formula & symmetry & system & functional & remark & result \\
\hline
amorphous In-Ga-Zn-O (In:Ga:Zn = 2:2:1) & - & O atom (bonded to 2 In, 1 Ga and 1 Zn; 3.80 Å from the defect) at interstitial H (charge -1; as a hydroxyl; nearest metals Zn at 2.6 Å, In at 2.7 Å, In at 2.8 Å, In at 3.0 Å and Ga at 3.2 Å) & HSE06 on r2SCAN geometries & such values missed their lab check; a learned potential made the glass; metals trap two of the electrons, and in HSE06 such forms are almost never as stable as charge +1; includes a lasting rearrangement of the glass & C_Q(¹⁷O) 2.54 MHz \\
bare non-crystalline InGaZnO$_{4}$ & - & surface Ga atom (bonded to 3 O, and to C of the adsorbate; 1.9 Å below the adsorbate-free surface's top heavy atom) beside intact adsorbed hexafluorobutadiene, areal coverage of 0.86 per square nanometer & PBEsol ΔSCF on r2SCAN+rVV10 geometries & its lab check passed, but had no case like this; one small patch, and a learned potential made the glass; its calibration, in a metal, may not carry over; a bond of the surface opens & Ga 2p3/2 core-level binding energy (CLBE, from the surface's pre-adsorption vacuum level, aligned to one measured peak) 1122.65 eV \\
O-assisted conversion of the EtCp ligand on Ru(10$\bar{1}$5) (EtCp* + O* → cyclo[C(CH$_{2}$CH$_{3}$)CCHCHCH]* + OH*) & - & - & RPBE//rev-vdW-DF2 & - & energy barrier measured from the isolated adsorbed reactants 1.69 eV \\
an isolated pair of neutral Be and Ge atoms & - & lowest electronic state found, the interaction energy over the bare nuclei's repulsion & scalar-relativistic r2SCAN & not checked against measurements & screening function φ(1.4 Å) 0.00390; screening function φ(1.5 Å) 0.00221; screening function φ(1.6 Å) 0.000844; screening function φ(1.8 Å) -0.000928; screening function φ(2 Å) -0.00178 \\
interstitial Cs in amorphous Al$_{2}$O$_{3}$ & - & charge +1, Fermi level at the gap centre, ⟨lowest-energy site⟩ averaged over the simulation cells & r2SCAN+rVV10 on r2SCAN geometries & not checked against measurements; a learned potential made the glass; the glass settled further in some cells & solution energy relative to bulk Cs -0.76 eV; incorporation energy relative to an isolated Cs atom -1.53 eV \\
β-Si$_{3}$N$_{4}$ (0001) surface with NH$_{2}$ and NH densities of 6.0 and 6.0 nm⁻², respectively & - & reaction N-H* + SiMe3(NHSiMe3) → N-SiMe3* + SiMe3(NH2) (first ligand exchange), periodic surface cell, 1.50 nm² & r2SCAN+rVV10 & not checked against measurements & ΔE$_{ads}$ before reaction (negative if bound) -0.64 eV; reaction energy from separated reactants to separated products -0.18 eV; ΔE$_{rxn}$ from the separated reactants to the adsorbed products, prior to desorption -0.68 eV; energy required to desorb the gaseous product 0.50 eV \\
bare Si(100), with buckled dimers (p(2×2)) & - & reaction SnCl4 → SnCl3* + Cl*, 1.18 nm² cell, gas at 10 Pa & transition-state theory on optB88-vdW//r2SCAN+rVV10 & r2SCAN+rVV10 missed its lab check on sticking probabilities; a lower, reacted state exists; an upper limit; no saddle was found & log10 of the reactive sticking probability at 250 °C 0.0 \\
SiH adsorbed on the Si-terminated (10$\bar{1}$1) surface of hexagonal MoSi$_{2}$ & - & - & RPBE//rev-vdW-DF2 & the same calculation in rev-vdW-DF2 missed its lab check & E$_{form}$ using SiH$_{4}$ gas and H$_{2}$ gas as references -0.58 eV \\
amorphous In-Ga-Zn oxide (In:Ga:Zn = 10:1:1) & - & O atom (bonded to 2 In and 1 Ga; 3.70 Å from the defect) at an O vacancy (charge 0; the missing O was bonded to 3 In; nearest metals In at 1.9 Å, In at 2.0 Å, In at 2.3 Å, In at 3.5 Å and In at 3.8 Å) & LAK on r2SCAN geometries & such values missed their lab check; a learned potential made the glass; it may ionize in a larger cell & C_Q(¹⁷O) 4.99 MHz \\
ordered Hf$_{0.5}$Zr$_{0.5}$O$_{2}$ & #4 & point defect N$_{\mathrm{O}}$, ordered alloy, Wyckoff position 2a, neighbors: 2 Zr + 1 Hf + 1 O, mean distance 2.21 Å & r2SCAN with HSE06 band edges & a further charge may be stable; this method missed its lab check & lowest value of q among the stable charge states -1 e \\
isolated neutral Ar–Pb atom pair & - & lowest state found, impact parameter b = 0, vs. E$_{cm}$ & scalar-relativistic PBE0 & not checked against measurements & distance of closest approach at 300 eV 0.881 Å; distance of closest approach at 1000 eV 0.634 Å; distance of closest approach at 3000 eV 0.4424 Å \\
pristine Mo(110) & - & S atom (bonded to 4 Mo of the surface) of reacted H2S (split into S (on Mo) and 2 × H (on Mo)), areal coverage of 0.89 per square nanometer & r2SCAN ΔSCF on r2SCAN+rVV10 geometries & other products may be lower & sulfur 2p3/2 electron binding energy below the Fermi level after calibration against a single experimental peak 161.61 eV \\
bare MgO(100) & - & surface O atom (bonded to 4 Mg, and to B of the adsorbate; 0.5 Å above the adsorbate-free surface's top heavy atom) beside intact adsorbed BCl3, coverage 0.71 per nm² & r2SCAN ΔSCF on r2SCAN+rVV10 geometries & its lab check passed, but had no case like this; a bond of the surface opens & O 1s core-level binding energy (CLBE, from the surface's pre-adsorption vacuum level, aligned to one measured peak) 535.89 eV; binding energy offset of the oxygen 1s photoemission peak from the substrate's own peak 2.02 eV; initial-state contribution to the substrate-referenced oxygen 1s binding-energy shift 1.90 eV; final-state contribution to the O 1s core-level shift relative to the substrate peak 0.12 eV \\
gallium arsenide (GaAs) & #216 & ordered alloy with Sb substituting for 1 of 4 As atoms, Ga$_{4}$As$_{3}$Sb (P$\bar{4}$3m), uncharged cell, pure shear stress on (111) along [11$\bar{2}$], other stresses zero & r2SCAN & - & length of the most stretched Ga–As bond at 0% shear strain 2.481 Å; length of the most stretched Ga–As bond at 1.4% shear strain 2.485 Å; length of the most stretched Ga–As bond at 3.5% shear strain 2.490 Å; length of the most stretched Ga–As bond at 7% shear strain 2.500 Å; length of the most stretched Ga–As bond at 10.5% shear strain 2.509 Å; length of the most stretched Ga–As bond at 14% shear strain 2.518 Å \\
appearance of O⁺ from gaseous SbO$_{2}$F under electron impact (co-products: SbOF + 2 e⁻) & - & - & CCSD(T)//ωB97X-D3(BJ) & not checked against measurements & thermochemical threshold E$_{th}$(0 K) 15.69 eV \\
zinc-blende aluminum arsenide & #216 & point defect Co$_{\mathrm{Al}}$, overall spin moment 2 μB when the defect charge is 0, 3 μB when it is -1 & DD-r2SCAN & - & mass-weighted displacement ΔQ between charge states 0 and -1 1.40 amu^½ Å; maximum atomic displacement between charge states 0 and -1 0.07 Å \\